First-principles data

Ta2MnB4 (Immm)
functional: r2SCAN
magnetization M: 0.00 μB per atom

Be(SCN)2 (P-4m2)
functional: r2SCAN+rVV10
magnetization M: 0.00 μB per atom

In$_4$As$_2$S$_3$ (P1, #1)
functional: r2SCAN+rVV10
magnetization M: 0.00 μB per atom

SnWSe5 (Pca21)
functional: r2SCAN+rVV10
magnetization M: 0.00 μB per atom

Sc4Sb2S9 (C2/m)
functional: r2SCAN+rVV10
magnetization M: 0.00 μB per atom

RuIrSe$_4$ (P$\bar{3}$m1, #164)
functional: r2SCAN+rVV10
magnetization M: 0.00 μB per atom

Sr3La2As4 (P41212)
functional: r2SCAN
magnetization M: 0.00 μB per atom

MgIrO$_4$ (Pnc2, #30)
functional: r2SCAN
magnetization M: 0.00 μB per atom

BiSe2 (C2/m)
functional: r2SCAN+D4
magnetization M: 0.00 μB per atom

K$_3$LaBi$_2$Se$_6$ (C2/m, #12)
functional: r2SCAN+rVV10
magnetization M: 0.00 μB per atom

Zn$_7$Be$_7$Se$_{10}$S$_4$ (Fdd2, #43)
functional: r2SCAN
magnetization M: 0.00 μB per atom

Mn3Si (Pm-3n)
functional: OFR2
magnetization M: 0.00 μB per atom

CuBi3 (P-1)
functional: r2SCAN+rVV10
magnetization M: 0.00 μB per atom

CaScCF (P4$_2$/mmc, #131)
functional: r2SCAN
magnetization M: 0.00 μB per atom

Sc$_9$O$_3$N$_7$ (Cm, #8)
functional: r2SCAN
magnetization M: 0.00 μB per atom

BaSr$_2$Cu$_3$O$_6$ (P6/mmm, #191)
functional: r2SCAN+U
remark: the magnetic order is undecided
magnetization M: 0.00 μB per atom

LuMg(NO3)5 (P1)
functional: HSE06
magnetization M: 0.00 μB per atom

D8m pentatungsten trisilicide
functional: r2SCAN
magnetization M: 0.00 μB per atom

HfO2 (P42/nmc)
functional: r2SCAN+rVV10
magnetization M: 0.00 μB per atom

ScAlNb2Te6 (P3m1)
functional: r2SCAN+rVV10
magnetization M: 0.03 μB per atom

Cu$_2$VO$_5$ (P$\bar{1}$, #2)
functional: HSE06
magnetization M: 0.00 μB per atom

PtSc$_2$S$_4$ (R$\bar{3}$m, #166)
functional: r2SCAN+rVV10
remark: the magnetic order is undecided
magnetization M: 0.28 μB per atom

Ca3GeS5 (Pnma)
functional: r2SCAN
magnetization M: 0.00 μB per atom

Al$_2$Sn$_3$N$_4$ (P3m1, #156)
functional: r2SCAN+rVV10
remark: the magnetic order is undecided
magnetization M: 0.00 μB per atom